DFT results

CuInSeS (space group Cc, monoclinic), electrons in the conduction band
functional: HSE06 + SOC
Seebeck coefficient S at T = 900 K and doping concentration 1e+18 cm⁻³: -375 μV/K
Seebeck coefficient S at T = 900 K and doping concentration 1e+19 cm⁻³: -192 μV/K
Seebeck coefficient S at T = 900 K and doping concentration 1e+20 cm⁻³: -70 μV/K

Cu2TiTe3 (space group C2/m, monoclinic)
functional: r²SCAN
nearest-neighbour Cu–Te distance: 2.54 Å
nearest-neighbour Ti–Te distance: 2.64 Å